DFT results

InGaZnO4 with an amorphous structure, O atom (bonded to 3 Ga; 2.84 Å from the defect) at interstitial H (charge -1; as H on metal; nearest metals In at 1.9 Å, In at 1.9 Å, Ga at 2.8 Å, Ga at 2.8 Å and Zn at 3.2 Å) by r2SCAN meta-GGA (remark: such values missed their lab check; a learned potential made the glass; usually not the lowest form at this charge; includes a lasting rearrangement of the glass) → quadrupole coupling C_Q of ¹⁷O 6.37 MHz, field-gradient asymmetry η 0.19